Simulation summary

When thermal ALD of Rh on Rh(211) from Rh(EtCp)(chd), then HCOOH (doses: 10 Pa for 2 s then 100 Pa for 10 s, with 5 s purges, chd: 1,3-cyclohexadiene) is calculated with a mean-field microkinetic model on rev-vdW-DF2 (worse than guessing on published processes) (remark: this model missed its lab check; every site acts as a step edge in the model; the precursor already loosens a ligand as it lands; the model has no sink for the precursor's carbon, so any that stays limits growth; self-limited growth), the net per-cycle Rh growth at 400 °C is 1.9 atoms/nm².